DFT results

Task: estimate the LAK on r2SCAN geometries result for an O atom (bonded to 1 In, 1 Ga and 2 Zn at 1.98 to 2.15 Å) in a-InGaZnO4 model prepared by cooling at 270 K/ps (defect-free, melt-quenched sample 6) (remark: such values missed their lab check; a learned potential made the glass).
Answer: ¹⁷O quadrupolar coupling constant C_Q -2.71 MHz